Simulation summary

1. tetragonal AgNb2Ru in P4/mmm: HISS density of states within about 0.2 eV of the Fermi level 0.602 states/eV per atom, mean Fermi velocity 6.068 10⁵ m/s, shear modulus (Hill average) 77.20 GPa, Young's modulus (Hill average) 207.1 GPa, elastic constant C11 260.8 GPa, elastic constant C12 209.6 GPa
2. YCoAl2 in Cmcm: optB86b-vdW calculated band gap 0.0 eV
3. rhombohedral N4NbTi2Zr in R3m: DFT (PBEsol) elastic constant C33 480.9 GPa, elastic constant C44 218.1 GPa, Poisson's ratio (Hill average) 0.255, longitudinal speed of sound in a polycrystal 8.800 km/s, transverse speed of sound in a polycrystal 5.050 km/s, elastic Debye temperature 769.6 K
4. Ir2ZnGa in P4/mmm: SevenNet-0 (machine-learned potential) bulk modulus 224 GPa